Computed values

formula & case & theory & remark & result \\
\hline
gaseous In(vinyl)2 & name: divinylindium & ωB97M-V//ωB97X-D3(BJ) & not checked against measurements & ionization energy without geometry relaxation 7.02 eV; adiabatic ionization energy 5.93 eV; vertical electron affinity 1.02 eV; EA (adiabatic) 1.58 eV; negative-ion vertical detachment energy 1.90 eV \\
gaseous SiH2(PMe3) & name: dihydrido(trimethylphosphine)silicon & r²SCAN-D4//ωB97X-D3(BJ) & not checked against measurements & ionization energy without geometry relaxation 7.17 eV; adiabatic ionization energy 6.47 eV \\
gaseous pyrimidine & - & ωB97M-V//ωB97X-D3(BJ) & - & ionization energy without geometry relaxation 9.92 eV \\
gaseous Ga(tBu) & name: (tert-butyl)gallium & CCSD(T)//ωB97X-D3(BJ) & - & ionization energy without geometry relaxation 7.26 eV \\
gaseous Zr(iPr)(OMe)3 & name: isopropyltrimethoxozirconium & B2GP-PLYP-D3(BJ)//ωB97X-D3(BJ) & not checked against measurements & ionization energy without geometry relaxation 7.82 eV; adiabatic ionization energy 7.03 eV \\
gaseous BH2(NEt2) & name: (diethylamino)borane & PBE0-D3(BJ)//ωB97X-D3(BJ) & - & ionization energy without geometry relaxation 9.18 eV \\
gaseous SiFClI & name: chlorofluoroiodosilyl radical & r²SCAN-D4//ωB97X-D3(BJ) & not checked against measurements & ionization energy without geometry relaxation 8.97 eV; vertical electron affinity 1.79 eV; EA (adiabatic) 2.77 eV; negative-ion vertical detachment energy 3.40 eV \\
gaseous AlMe3(NCMe) & name: (acetonitrile)trimethylaluminium & r²SCAN-D4//ωB97X-D3(BJ) & not checked against measurements & ionization energy without geometry relaxation 8.18 eV; adiabatic ionization energy 7.40 eV; EA (adiabatic) 0.63 eV; negative-ion vertical detachment energy 1.91 eV \\
gaseous Ir(acac)(chd) & name: (acetylacetonato)(1,3-cyclohexadiene)iridium & ωB97M-V//ωB97X-D3(BJ) & not checked against measurements & ionization energy without geometry relaxation 7.01 eV; adiabatic ionization energy 6.80 eV; EA (adiabatic) 0.09 eV; negative-ion vertical detachment energy 0.32 eV \\
gaseous HOI & name: hypoiodous acid & PBE0-D3(BJ)//ωB97X-D3(BJ) & not checked against measurements & ionization energy without geometry relaxation 9.70 eV; adiabatic ionization energy 9.63 eV; vertical electron affinity 0.68 eV; EA (adiabatic) 1.73 eV; negative-ion vertical detachment energy 2.99 eV \\
gaseous Rh(C4H6) & name: (butadiene)rhodium & CCSD(T)//ωB97X-D3(BJ) & not checked against measurements & ionization energy without geometry relaxation 6.35 eV; adiabatic ionization energy 6.12 eV; vertical electron affinity 0.48 eV \\
gaseous CClBr2I & name: dibromochloroiodomethane & CCSD(T)//ωB97X-D3(BJ) & - & ionization energy without geometry relaxation 9.68 eV \\